First-principles data

| formula | symmetry | system | theory | remark | axial stress under uniaxial loading (tensile positive) [GPa] |
|---|---|---|---|---|---|
| C10H18Br2N4S2Sn | P-1 | -1.2% uniaxial strain along [010] | rVV10 | - | -0.417 |
| Zr2AuAg3K4S8 | C2, No. 5 | +1.6% uniaxial strain along [001] | PET-OMat-S (machine-learned potential) | - | 0.289 |
| Pb6Cd4Se4TeS5 | Pm | -4.5% uniaxial strain along [100], other dimensions held | GGA-PBEsol | - | -4.926 |
| ScLu3Sb4 | Pm-3m, No. 221 | +3% uniaxial strain along [111] | GGA-PBEsol | - | 1.685 |
| MoMnIrGe | F-43m | -2% uniaxial strain along [001] | r²SCAN | doubtful | -4.475 |
| Al6NiTi | C2, No. 5 | -2.4% uniaxial strain along [100] | CHGNet 0.3.0 (machine-learned potential) | - | -0.917 |
| PdPtCo2 | P4/mmm, No. 123 | -1% uniaxial strain along [001] | SevenNet-l3i5 (machine-learned potential) | - | -1.713 |
| Zn6NiIrBa2 | R-3m, No. 166 | +2% uniaxial strain along [1-100], other dimensions held | PET-OMat-S (machine-learned potential) | - | 1.696 |
| PtSn4-type Sn4Ir | - | -1% uniaxial strain along [001] | r²SCAN | - | -1.249 |
| HfTe5 | Cmcm, No. 63 | -4.5% uniaxial strain along [100], other dimensions held | SCAN+rVV10 | - | -3.884 |
| LuHI2 | P6_3/mmc, No. 194 | -0.8% uniaxial strain along [11-20] | HSE06+D3 | doubtful: the cell may not be fully relaxed | -0.712 |